Computed values

Within G0W0@ωB97X-D3(BJ)//ωB97X-D3(BJ), gaseous SnCl(NMe2)2 (name: chlorobis(dimethylamido)tin) (remark: not checked against measurements) is found to have a binding energy of occupied level 7, counted from the highest, with levels of like energy grouped of 11.0 eV, a binding energy of occupied level 8, counted from the highest, with levels of like energy grouped of 11.2 eV, a binding energy of occupied level 9, counted from the highest, with levels of like energy grouped of 11.5 eV, a binding energy of occupied level 10, counted from the highest, with levels of like energy grouped of 11.7 eV, a binding energy of occupied level 11, counted from the highest, with levels of like energy grouped of 12.0 eV and a binding energy of occupied level 12, counted from the highest, with levels of like energy grouped of 13.2 eV. An O atom (neighbours Ga at 1.91 Å (which has 5 O), In at 2.04 Å (5 O), In at 2.07 Å (5 O); 3.92 Å from the defect) at an O vacancy (charge +2; the missing O was bonded to 3 In and 1 Ga; nearest metals Ga at 1.8 Å, In at 2.1 Å, In at 2.1 Å, In at 2.6 Å and Ga at 3.8 Å) in amorphous InGaO_x (In/Ga = 2/1) was studied in r²SCAN ΔSCF (remark: not checked against measurements; a learned potential made the glass; includes a lasting rearrangement of the glass; without the cell's charged background, about 0.2 eV higher per unit of positive charge), where its ΔEB(O 1s) with respect to the pristine-film O average equals -0.06 eV. F in an interstitial site at an edge ⟨a⟩ dislocation on the prismatic plane of zirconium (space group P63/mmc) (Burgers vector 1/3⟨11-20⟩, line along [0001], glide plane (1-100), one defect per 10.2 Å of line) was studied in RPBE on PBEsol geometries (remark: the same calculation in r2SCAN missed its lab check in other metals), where its binding energy to the dislocation (positive = attractive) equals 0.19 eV. Cu on Ga's site in zinc-blende GaSb (space group F-43m) (in its lowest form at each charge) was studied in DD-r²SCAN (remark: not checked against measurements), where its algebraically smallest eigenvalue of Pij, the elastic dipole tensor, in the -1 charge state with EF at the valence-band edge (positive if the crystal expands) equals -7.4 eV, its median eigenvalue of Pij for q = -1 and EF = Ev (positive = lattice expansion) equals -0.8 eV and its largest eigenvalue of the defect force-dipole tensor at charge -1, with the Fermi level at the valence band edge (positive when the defect expands the lattice) equals -0.8 eV. the elementary step SiH3N(CH3)2* → SiH2N(CH3)2* + H* on tetragonal WSi2(112) (Si termination) with N(CH3)2 pre-adsorbed at 4.0 per nm² (1.24 nm² cell) was studied in harmonic transition-state theory on RPBE//rev-vdW-DF2 (remark: may be too fast, as any rise to the separated fragments isn't counted; the reactant is unbound in this method, so this means little), where its log10(k1/s⁻¹), forward step, T = 200 °C equals -11.6, its log10(k1/s⁻¹), forward step, T = 300 °C equals -7.6 and its log10(k1/s⁻¹), forward step, T = 400 °C equals -4.8. Within HSE06, the (Sn_Ge–S_Ge) defect complex in germanium-I (net spin 0 μB at charge +2 and 1 μB at charge +1) (remark: such values missed their lab check) is found to have an emission bandwidth at 0 K for electron capture by a center of charge +2 of 0.05 eV and an emission bandwidth at 0 K for hole capture by a center of charge +1 of 0.06 eV. Within r²SCAN, a freestanding 0.86-nm-thick (010)-oriented thin film of palladium monosilicide (space group Pnma) (5 atomic layers, 300 K, current along [001]) (remark: not checked against measurements) is found to have a ballistic conductance per unit width for a Fermi level shift of -0.2 eV of 3.81 G₀/nm, a ballistic conductance per unit width for a Fermi level shift of -0.1 eV of 3.98 G₀/nm, a ballistic conductance per unit width for a Fermi level shift of +0.1 eV of 4.08 G₀/nm and a ballistic conductance per unit width for a Fermi level shift of +0.2 eV of 3.82 G₀/nm. Within r²SCAN+rVV10//rev-vdW-DF2, the reaction ZrCp2Cl2* + AlCl3* → ZrCp2Cl* + AlCl4* on Al-terminated D023-ZrAl3(110) (remark: the same calculation in rev-vdW-DF2 missed its lab check; a lower minimum lies just before the saddle; only an estimate, as no saddle converged; further bonds break past the saddle) is found to have a transition-state energy relative to the separately adsorbed reactants of 0.44 eV. Within r²SCAN+rVV10//rev-vdW-DF2, the reaction Cu(P(CH3)3)(acac)(g) + 7/2 O3(g) → Cu(s) + CH3C(O)CHCO(g) + P(CH3)3(g) + CO2(g) + 7/2 O2(g) + 3/2 H2O(g) (acac: acetylacetonate) (remark: this method missed its lab check, putting depositions too far uphill) is found to have a reaction energy without zero-point or thermal corrections of -11.99 eV, a Gibbs free energy of reaction at 200 °C and 1 bar partial pressure of each gas of -14.57 eV, a Gibbs free energy of reaction at 300 °C and 1 bar partial pressure of each gas of -15.09 eV and a Gibbs free energy of reaction at 400 °C and 1 bar partial pressure of each gas of -15.60 eV. the metathesis reaction SiF4 + SiH2I2 → SiF3I + SiH2FI in the gas phase was studied in ωB97X-D3(BJ), where its entropy of activation at 298 K with respect to the free reactants (singlet channel, 1 bar standard state) equals -155.4 J/(mol K) and its zero-point energy correction to the activation enthalpy from separated reactants (singlet pathway) equals 1.0 kJ/mol. Boron diffusing interstitially in tantalum hemicarbide (space group P-3m1) (in the fastest direction, within the (001) plane) was studied in RPBE + harmonic transition-state theory on rescaled r²SCAN geometries and vibrations (remark: not checked against measurements; one saddle of the network is mostly a move of host atoms, with an assumed prefactor; a lower path may have been missed), where its common logarithm of the diffusion constant in m² s⁻¹ at 100 °C equals -54.6, its common logarithm of the diffusion constant in m² s⁻¹ at 400 °C equals -32.8, its common logarithm of the diffusion constant in m² s⁻¹ at 800 °C equals -22.7, its Arrhenius activation energy Ea of diffusion at 400 °C equals 3.61 eV and its log₁₀[D₀/(m² s⁻¹)] at 400 °C equals -5.8. A freestanding 0.66-nm-thick (001)-oriented thin film of Al3Hf (space group I4/mmm) (D022 structure, 3 atomic layers, both faces Al-terminated, 300 K, current along [110]) was studied in RPBE on rescaled r²SCAN geometries (remark: not checked against measurements), where its ballistic conductance per unit width for a Fermi level shift of -0.2 eV equals 3.72 G₀/nm, its ballistic conductance per unit width for a Fermi level shift of -0.1 eV equals 3.89 G₀/nm, its ballistic conductance per unit width for a Fermi level shift of +0.1 eV equals 6.05 G₀/nm and its ballistic conductance per unit width for a Fermi level shift of +0.2 eV equals 6.26 G₀/nm.